First-principles data

Within r²SCAN, Y2MgO4 in Imm2 is found to have a density of 4.81 g/cm³, an energy above competing phases of 76 meV/atom and a cohesive energy of 6.58 eV/atom.